Simulation summary

crystal & space group & system & method & remark & result \\
\hline
TaMoSe$_4$ & P$\bar{6}$m2, no. 187 & iron incorporated on the tantalum sublattice (FeTa), 1 in 4 & rev-vdW-DF2 & doubtful & density of electronic states g(E) within roughly 0.4 eV on either side of the Fermi level 0.190 states/eV per atom \\
cubic Ti$_2$C & - & - & WC & - & density of electronic states g(E) within roughly 0.4 eV on either side of the Fermi level 0.543 states/eV per atom \\
HfSnTe3S & Pm & neutral Te vacancy (site 3 of 3), 24-atom cell & LDA & - & density of electronic states g(E) within roughly 0.4 eV on either side of the Fermi level 0.294 states/eV per atom \\
Ru$_3$Ga$_4$ & P$\bar{1}$, no. 2 & neutral ruthenium vacancy defect (VRu) (10-fold site), 35-atom cell & PBE & - & density of electronic states g(E) within roughly 0.4 eV on either side of the Fermi level 0.687 states/eV per atom \\
Ta$_3$Hf$_3$Ti$_2$Si$_8$ & Pmm2, no. 25 & - & rVV10 & - & density of electronic states g(E) within roughly 0.4 eV on either side of the Fermi level 0.521 states/eV per atom \\
Ir$_3$Co$_3$Al$_2$ & P$\bar{6}$m2, no. 187 & - & PBEsol & - & density of electronic states g(E) within roughly 0.4 eV on either side of the Fermi level 1.238 states/eV per atom; DOS spin polarization near E$_F$ -37.87 %; highest spin moment of any atom 1.297 μ_B \\
Sr$_2$ZnBi$_2$ & Ibam, no. 72 & - & r2SCAN+D3(BJ) & - & density of electronic states g(E) within roughly 0.4 eV on either side of the Fermi level 0.074 states/eV per atom \\
SnGeSe4 & P2/m & neutral Se-on-Ge antisite, under +1.5% of biaxial strain in the (100) plane ({0001} on the underlying hexagonal axes), 24-atom cell & PBE+D3(BJ) & - & density of electronic states g(E) within roughly 0.4 eV on either side of the Fermi level 0.212 states/eV per atom \\
TiNbB$_2$ & Amm2, no. 38 & zirconium incorporated on the titanium sublattice (ZrTi), 1 in 7 & r2SCAN+D3(BJ) & - & density of electronic states g(E) within roughly 0.4 eV on either side of the Fermi level 0.375 states/eV per atom \\
Ga$_2$Al$_2$N$_3$Sb & Pm, no. 6 & - & PBEsol & - & density of electronic states g(E) within roughly 0.4 eV on either side of the Fermi level 0.107 states/eV per atom \\
1T-PtSe$_2$ & - & phosphorus incorporated on the selenium sublattice (PSe), 1 in 18 & PBE+D3(BJ) & doubtful & density of electronic states g(E) within roughly 0.4 eV on either side of the Fermi level 0.252 states/eV per atom \\
Li$_{15}$ZnSi$_8$ & R3m, no. 160 & - & PBEsol & - & density of electronic states g(E) within roughly 0.4 eV on either side of the Fermi level 0.194 states/eV per atom \\
SnSi$_4$C$_3$Ge$_2$ & P3m1, no. 156 & neutral tin antisite on the carbon site (SnC) (site 2 of 3), 30-atom cell & rev-vdW-DF2 & - & density of electronic states g(E) within roughly 0.4 eV on either side of the Fermi level 0.141 states/eV per atom \\
ordered Zr$_{0.5}$Ti$_{0.5}$N & Cmmm, no. 65 & tin incorporated on the titanium sublattice (SnTi) (site 2 of 2), 25% Sn & PBEsol & - & density of electronic states g(E) within roughly 0.4 eV on either side of the Fermi level 0.326 states/eV per atom \\
NbW$_2$MoS$_8$ & P$\bar{6}$m2, no. 187 & neutral tungsten vacancy defect (VW), 36-atom cell & r2SCAN+rVV10 & - & density of electronic states g(E) within roughly 0.4 eV on either side of the Fermi level 0.220 states/eV per atom \\
TaTi$_3$Si$_4$ & Pmmm, no. 47 & antimony incorporated on the silicon sublattice (SbSi) (site 2 of 2), 1 in 16 & PBEsol & - & density of electronic states g(E) within roughly 0.4 eV on either side of the Fermi level 0.596 states/eV per atom \\